- amorphous In-Zn-O with In:Zn = 1:5, O atom (of those within 4 Å) whose 1s level changes most at an O vacancy holding one H (charge -1; with two electrons trapped on metals): r2SCAN meta-GGA (remark: such values missed their lab check; a learned potential made the glass; most sites may ionize in a larger cell; most sites are probably less stable than at charge +1) ¹⁷O C_Q magnitude (mean of 5 sites) 2.01 MHz, minimum absolute nuclear quadrupole coupling constant C_Q of oxygen-17 among 5 sites 0.97 MHz, ¹⁷O NMR quadrupolar coupling magnitude abs(C_Q), highest of 5 sites 3.34 MHz, 1σ dispersion in the magnitude of C_Q (e²qQ/h) for ¹⁷O over 5 sites 0.91 MHz
- reaction Al(CH3)(Cp)* → Al(CH3)* + (Cp)* on Al/Rh-terminated RhAl(110): RPBE//rev-vdW-DF2 (remark: this method puts whole depositions too far uphill) reaction energy at infinite separation of the adsorbed species -0.17 eV
- Si-doped polar orthorhombic (Pca2_1) HfO2 with Si on 6.25% of the cation sites and uncompensated vacancies on 1.56% of the O sites, stress-free, one quasi-random Hf30Si2O63 cell, single domain, axis 1 the long one and 3 along the polarization as counted from fluorite: DFT-LDA (remark: not checked against measurements) e33 piezoelectric coefficient -1.71 C/m2, e31 piezoelectric coefficient -1.45 C/m2, e32 piezoelectric coefficient -1.25 C/m2, e15 piezoelectric coefficient -0.27 C/m2, e24 piezoelectric coefficient 0.90 C/m2
- interstitial Be in amorphous Ta36Si14N50, relaxed from the largest voids, mean over sites: PBEsol on r²SCAN geometries (remark: not checked against measurements; a learned potential made the glass; the glass settled further at some sites) insertion energy relative to bulk Be -0.66 eV